{"compound": "ScCoBC", "space_group": "Pmm2", "method": "DFT (PBEsol)", "density of states within about 0.4 eV of the Fermi level [states/eV per atom]": 0.584}
{"compound": "Ga₂Al₆P₆BiSb", "space_group": "Cm", "system": "at 1.5 GPa", "method": "DFT-LDA", "remark": "doubtful: the average over energy may be far from the value at the Fermi level itself, and can even change the other way", "density of states within about 0.4 eV of the Fermi level [states/eV per atom]": 0.112}
{"compound": "PuGe", "space_group": "Pnma", "method": "r²SCAN-L", "density of states within about 0.4 eV of the Fermi level [states/eV per atom]": 1.740, "spin polarisation near the Fermi level [%]": 78.43, "largest spin moment on one atom [μB]": 5.399}
{"compound": "Ag2Zn5Al", "space_group": "Pbam", "system": "+3% biaxial strain in the (010) plane, other dimensions held", "method": "r²SCAN-L", "density of states within about 0.4 eV of the Fermi level [states/eV per atom]": 0.306}